Computed values

Pd/Pd(100) (ε = +2%, T = 370 K, F = 0.02 ML/s) was studied in VASP (PBE), where its activation energy for terrace diffusion equals 0.761 eV, its step-down barrier E_down equals 0.899 eV, its base-10 logarithm of the areal density of islands in cm⁻² equals 12.86, its fraction of the seed layer still exposed at 1 ML equals 29.9 % and its atoms embedded in the seed layer by exchange equals 0.0 %.